Formula & Symmetry & System & Functional & Remark & Result \\
\hline
(001) GaHf₃N surface & Cmcm & terminated by HfGa over Hf and, on the other side, terminated by Hf over N & r2SCAN meta-GGA & - & average surface energy 2.20 J m⁻²; half the trace of the mean surface stress tensor (tensile positive) 3.4 N/m \\
Ag₂GeMgO₄ & I4̄ & Ag_Mg & r²SCAN with HSE06 band edges & - & unpaired-spin count for q = 0 1; unpaired-spin count for q = -1 0.00 \\
wurtzite AlN & P6₃mc & C_N–O_N pair & r2SCAN meta-GGA & - & lowest total energy found for defects 4.37 Å apart minus that of the nearest pair in the 0 charge state 0.23 eV \\
layered monoclinic GeSe₂ & - & V_Se, atomic position 4e: 0.17, 0.02, 0.19 & HSE06 hybrid DFT & further charges may be stable & transition level ε(2+/0) measured from the VBM 0.36 eV; transition level ε(2+/0) measured down from the CBM 2.16 eV; transition level ε(0/−) measured from the VBM 2.10 eV; transition level ε(0/−) measured down from the CBM 0.42 eV; transition level ε(−/2−) measured from the VBM 2.13 eV; transition level ε(−/2−) measured down from the CBM 0.38 eV \\
chalcopyrite BeSnAs2 & I-42d & Sn on As's site, in the growth that favours it most & r²SCAN with HSE06 band edges & - & formation energy with the Fermi level at midgap 1.16 eV \\
kyanite-type Al₂GeO₅ & P1̄ & Geᵢ & r²SCAN with HSE06 band edges & further charges may be stable & ZPL position for hole capture by a center of charge +2 3.12 eV; E_rel (h⁺ capture at q = +2) 1.46 eV; average phonon energy for hole capture in charge state +2 71 meV; lower-bound estimate of the Huang–Rhys parameter S for hole trapping in charge state +2 20.6; classical NMP hole-capture barrier (initial charge state +2) 0.47 eV; photoluminescence peak energy for radiative recombination of a valence-band hole with the defect in charge state +2 1.66 eV \\
(010) B₃Ir₄Zn surface & Pmmm & terminated by half a plane of Ir₂B over Ir₂ZnB₂ & r2SCAN meta-GGA & - & surface energy γ 2.51 J m⁻² \\
(110) clinoenstatite-type GeMgO₃ surface & - & terminated by O over Mg, from the bulk band edges & r2SCAN meta-GGA & - & ionization potential 7.34 eV \\